DFT results

Crystal  Symmetry  System  Functional  Remark  Result
GeO2/Ge(001) stack  -  Ge atom (bonded to 4 O at 1.72 to 1.74 Å; 3.7 Å from the defect's centre; 3.1 Å into the amorphous GeO2 from the interface) at interstitial H (charge -1; 3.9 Å into the amorphous GeO2 from the interface) in a stack  PBEsol ΔSCF on HSE06 geometries  atoms' shifts narrowly missed their lab check; one small model of the interface; a bond of the stack has broken  ΔE_B(Ge 2p) relative to the same atom in the defect-free system -0.13 eV; Ge 2p ΔBE, initial-state part (with defect minus without, same atom) -0.11 eV; final-state contribution to the Ge 2p core-level shift relative to the same atom without the defect -0.02 eV
pseudomorphic Si0.5Ge0.5/Si(001)  -  Ge atom (bonded to 2 Si at 2.41 Å and 1 Ge at 2.58 Å; 2.1 Å from the defect's centre; 0.6 Å into the Si0.5Ge0.5 from the interface) at a Ge vacancy (charge 0; 2.1 Å into the Si0.5Ge0.5 from the interface) in a stack  HSE06 ΔSCF  atoms' shifts narrowly missed their lab check; one small model of the interface  ΔE_B(Ge 2p) relative to the same atom in the defect-free system -0.11 eV
SiO2-capped Si0.75Ge0.25(001) pseudomorphically strained to silicon  -  Ge atom (bonded to 3 Si at 2.42 to 2.59 Å and 1 Ge at 2.43 Å; 3.6 Å from the defect's centre; 6.5 Å into the Si0.75Ge0.25 from the other interface) at a Si vacancy (charge -1; spin moment 1 μB; 8.9 Å into the Si0.75Ge0.25 from the interface) in a stack  PBEsol ΔSCF on HSE06 geometries  atoms' shifts narrowly missed their lab check; one small model of the interface; the alloy is an ordered stand-in; the mean of any spin-split line  ΔE_B(Ge 2p) relative to the same atom in the defect-free system -0.48 eV
disilicon dinitride oxide  Cmc21  silicon-site germanium, charge -2, atom: Ge with 1 O at 1.83 Å and 2 N at 2.03 to 2.04 Å, part of the defect  r2SCAN ΔSCF  such values missed their lab check; metastable, as the same atoms form a lower defect  Ge 2p BE shift referenced to the germanium-on-silicon defect with charge 0 -3.19 eV; Ge 2p initial-state CLS vs. Ge_Si (q = 0) -3.11 eV; final-state contribution to the Ge 2p core-level shift relative to Ge on the Si site in charge state 0 -0.08 eV
gallium(III) nitride  -  complex formed by gallium-site germanium and gallium-site indium, charge +1, atom: Ge with 4 N at 1.86 to 1.89 Å, part of the defect  HSE06 ΔSCF on r2SCAN geometries  such values missed their lab check  Ge 2p BE shift referenced to the germanium-on-gallium defect with charge +1 -0.05 eV
tetragonal germania  -  germanium-site silver, charge +1, atom: Ge with 6 O at 1.86 to 1.90 Å, 3.5 Å from the defect  PBEsol ΔSCF on r2SCAN geometries  such values missed their lab check; less sure, as charge may have moved towards the hole  Ge 2p core-level shift relative to the perfect crystal 0.21 eV
diamond cubic Si  Fd-3m  Ge on Si's site next to Te on Si's site, charge 0, atom: Ge with 3 Si at 2.36 to 2.37 Å and 1 Te at 2.76 Å, part of the defect  HSE06 ΔSCF on r2SCAN geometries  such values missed their lab check; one k-point can split like atoms by about 0.3 eV; less sure, as charge may have moved towards the hole  Ge 2p BE shift referenced to the germanium-on-silicon defect with charge 0 -0.11 eV
aluminum nitride  -  complex formed by aluminum-site calcium and aluminum-site germanium, charge 0, atom: Ge with 4 N at 1.81 to 1.89 Å, part of the defect  PBEsol ΔSCF on r2SCAN geometries  such values missed their lab check  Ge 2p BE shift referenced to the germanium-on-aluminum defect with charge +1 -0.61 eV